Calculated properties

Formula	Space group	Case	Functional	Result
wurtzite beryllium selenide	P6_3mc	-	r2SCAN meta-GGA	electron mass (in the ab plane) 0.48 m_e; electron mass (along c) 0.29 m_e
trigonal SrCd2F6	P-31m	-	r2SCAN meta-GGA	volume 16.6 Å³ per atom
Fr2ReCl6	Fm-3m	-	r²SCAN+rVV10	volume 30.6 Å³ per atom
monoclinic Rb3PaSn2Te6	C2/m	119Sn Mössbauer parameters	r²SCAN+rVV10	isomer shift against CaSnO3 or SnO2 (Sn) 3.66 mm/s; quadrupole splitting (Sn) 0.14 mm/s; field gradient Vzz (Sn) -1.69 ×10²¹ V/m²; field gradient's asymmetry (Sn) 0.13
orthorhombic Gd2YMg3Pd2Au	Amm2	-	r2SCAN meta-GGA	mean Bader charge (Gd) 1.38 e; mean Bader charge (Y) 1.59 e; mean Bader charge (Mg) 1.35 e; mean Bader charge (Pd) -2.59 e; mean Bader charge (Au) -3.22 e
Sc4GaC2S	P-6m2	-	r2SCAN meta-GGA	bulk modulus 107 GPa
trigonal Zr2Ni4AlSb	P-3m1	-	r2SCAN meta-GGA	mean Bader charge (Zr) 1.63 e; mean Bader charge (Ni) -1.12 e; mean Bader charge (Al) 1.52 e; mean Bader charge (Sb) -0.31 e
defect chalcopyrite HgAl2Te4	-	-	HSE06 hybrid DFT	calculated least direct gap 1.96 eV; calculated band gap with spin-orbit coupling 1.67 eV; calculated least direct gap with spin-orbit coupling 1.67 eV
monoclinic bismuth sulfide iodide	P2_1/m	-	r²SCAN+rVV10	nearest neighbours (Bi–S) 2.66 Å; nearest neighbours (Bi–I) 3.22 Å
monoclinic Ca3Zn4Sn2	C2/m	-	r2SCAN meta-GGA	colour CIELAB (L*) 83; colour CIELAB (a*) 0.00; colour CIELAB (b*) 8; colour CIELAB (C*) 8
orthorhombic bismuth pyrotitanate	Ima2	-	r2SCAN meta-GGA	mean electron mass 5.00 electron masses
Th2Ru2Tl	Cmmm	-	r2SCAN meta-GGA	states at the Fermi level 0.69 per eV per atom
rhombohedral Zn2ScSbO6	R3	-	r²SCAN shifted to the HSE06 gap	refractive index at 589 nm (across c) 2.01; refractive index at 589 nm (along c) 1.98
monoclinic Tl4VF7	C2/m	-	r²SCAN+U shifted to the HSE06 gap	refractive index at long wavelengths 1.80; electronic permittivity 3.22; refractive index at 589 nm 1.83; birefringence at long wavelengths 0.071; birefringence at 589 nm 0.080; Abbe number 33
orthorhombic barium diiodide	Pnma	-	r²SCAN shifted to the HSE06 gap with spin–orbit coupling	refractive index at 589 nm (along a) 2.11; refractive index at 589 nm (along b) 2.11; refractive index at 589 nm (along c) 2.12
monoclinic Zr4Nb3	P2_1/m	-	r2SCAN meta-GGA	energy of formation 0.11 eV per atom